DFT results

Calculations on rhombohedral ordered In0.75Al0.25Sb (R3m, no. 160) with WC yield a formation energy of -0.07 eV/atom.

Calculations on rhombohedral GaAl5N6 (R3, no. 146) with PBEsol yield a formation energy of -1.29 eV/atom.

With PET-OMat-S (machine-learned potential), we obtain for tetragonal Cs2AuLuI6 (P4/mmm, no. 123) a formation energy of -1.25 eV/atom.

Calculations on rhombohedral SrMgS2 (R-3m, no. 166) with r2SCAN+D3(BJ) (remark: doubtful: it includes the strain energy of another functional's geometry) yield a formation energy of -2.10 eV/atom.

Calculations on monoclinic In3GaAs2Sb2 (Cm, no. 8) with PET-OMat-S (machine-learned potential) yield a formation energy of -0.18 eV/atom.

With PBEsol, we obtain for cubic RuNiSi (F-43m, no. 216) a formation energy of 0.03 eV/atom.

With PET-MAD-S 1.6 (machine-learned potential), we obtain for orthorhombic Li5PS4Cl2 (Amm2, no. 38) a formation energy of -1.43 eV/atom.

With PBEsol, we obtain for trigonal KAgBr2 (P-3m1, no. 164) a formation energy of -1.08 eV/atom.

Calculations on monoclinic Cs4AgF5 (C2/m, no. 12) with SevenNet-l3i5 (machine-learned potential) yield a formation energy of -2.33 eV/atom.

Calculations on hexagonal NbWMo2S8 (P-6m2, no. 187) with LDA (remark: doubtful: it includes the strain energy of another functional's geometry) yield a formation energy of -1.23 eV/atom.

Calculations on hexagonal ordered Pd2Ge0.5Si0.5 (P-6m2, no. 187) with r²SCAN yield a formation energy of -0.42 eV/atom.

Calculations on Ta2Nb2VC5 (Imm2) with PBEsol (remark: doubtful: it includes the strain energy of another functional's geometry) yield a formation energy of -0.60 eV/atom.

Calculations on monoclinic Hf6C5 (C2/m, no. 12) with PBEsol yield a formation energy of -0.96 eV/atom.

With PBE+U, we obtain for Na2Fe2F7 (Imm2) a formation energy of -2.80 eV/atom.

Calculations on tetragonal TiWCu2 (P4/mmm, no. 123) with PET-OMat-S (machine-learned potential) yield a formation energy of 0.16 eV/atom.

Calculations on rhombohedral WNi (R-3m, no. 166) with SevenNet-l3i5 (machine-learned potential) yield a formation energy of 0.13 eV/atom.

With PET-OMat-S (machine-learned potential), we obtain for TiS (F-43m) a formation energy of -0.97 eV/atom. When TiS (NiAs type, P63/mmc) is measured, the formation enthalpy is -271.96 kJ/mol (298 K).

Calculations on orthorhombic VCoSi (Pnma, no. 62) with LAK (remark: doubtful: it includes the strain energy of another functional's geometry) yield a formation energy of -0.43 eV/atom.

Calculations on cubic GeSe (F-43m, no. 216) with LDA (remark: doubtful: it includes the strain energy of another functional's geometry) yield a formation energy of 0.14 eV/atom. Experimentally, GeSe (Pnma) has a formation enthalpy of -50.3 kJ/mol, or -0.261 eV/atom (298.15 K, fluorine combustion calorimetry).

Calculations on In2YAlN4 (I-42m) with PET-MAD-S 1.6 (machine-learned potential) yield a formation energy of -0.83 eV/atom.

With r2SCAN+rVV10, we obtain for rhombohedral CdB2HfO6 (R-3, no. 148) (remark: doubtful: it includes the strain energy of another functional's geometry) a formation energy of -2.83 eV/atom.

Calculations on PbSnSTe (Pmm2) with SevenNet-l3i5 (machine-learned potential) yield a formation energy of -0.37 eV/atom.

With MACE-MPA-0 (machine-learned potential), we obtain for tetragonal PbSrTi2O6 (P4mm, no. 99) a formation energy of -2.87 eV/atom.

With optB88-vdW, we obtain for tetragonal TiO2 (P42/nmc, no. 137) a formation energy of -3.34 eV/atom. Experimentally, TiO2 (phase not stated) has a formation enthalpy of -939.7 kJ/mol (298.15 K).

With LDA, we obtain for trigonal AuCuIn (P3m1, no. 156) (remark: doubtful: it includes the strain energy of another functional's geometry) a formation energy of 0.06 eV/atom.

With PBE+U, we obtain for orthorhombic Ca2MnNiO5 (Ima2, no. 46) a formation energy of -2.36 eV/atom.

With PBEsol, we obtain for Ga3Al3N4As2 (Pmm2) a formation energy of -0.55 eV/atom.

Calculations on trigonal AuGaTe2 (P-3m1, no. 164) with PBEsol yield a formation energy of -0.06 eV/atom.

With PBEsol, we obtain for trigonal HgBe3S3Se (P3m1, no. 156) a formation energy of -0.69 eV/atom.

With optB88-vdW, we obtain for hexagonal ordered Si0.5Sn0.5 (P63/mmc, no. 194) (remark: doubtful: it includes the strain energy of another functional's geometry) a formation energy of 0.41 eV/atom.

With SCAN, we obtain for TiVO4 (I-4m2) (started as I-4m2) (remark: doubtful: it includes the strain energy of another functional's geometry) a formation energy of -3.01 eV/atom.

Calculations on tetragonal CoAgAl2 (P4/mmm, no. 123) with SevenNet-l3i5 (machine-learned potential) yield a formation energy of -0.42 eV/atom.